First-principles data

crystal, space group, system, theory, remark, "Seebeck coefficient (1e+18 cm⁻³ doping, 900 K) [μV K⁻¹]", "Seebeck coefficient (1e+19 cm⁻³ doping, 900 K) [μV K⁻¹]", "Seebeck coefficient (1e+20 cm⁻³ doping, 900 K) [μV K⁻¹]", "Seebeck coefficient (1e+21 cm⁻³ doping, 900 K) [μV K⁻¹]"
YScO₂Se, "P2₁/m, no. 11", p-type conduction, HSE06 + spin-orbit coupling, -, 680, 482, 286, 105
MgTiSiO₅, "Cc, no. 9", p-type conduction, r2SCAN + spin-orbit coupling, "The holes are so heavy that they may hop rather than move in bands, which the calculation assumes", 858, 660, 461, 262
BeAl₂SiN₄, "I-42m, no. 121", p-type conduction, HSE06 + spin-orbit coupling, -, 859, 660, 462, 266
ordered Mg₀.₅Zn₀.₅S, "P-4m2, no. 115", p-type conduction, r2SCAN + spin-orbit coupling, -, 792, 594, 397, 206